Computed values

With PBEsol, we obtain for Sr$_{3}$Ba$_{3}$S$_{2}$Se$_{4}$ (C2) a static dielectric constant of 13.1.
Calculations on ScK$_{3}$Cl$_{6}$ (R$\bar{3}$) with PBEsol yield a static dielectric constant of 6.5.
Calculations on AgCsC$_{2}$ (P4$_{2}$/mmc) with PBEsol yield a static dielectric constant of 6.4.
With r2SCAN, we obtain for SnCs$_{2}$Cl$_{4}$I$_{2}$ (I4/mmm) a static dielectric constant of 6.8.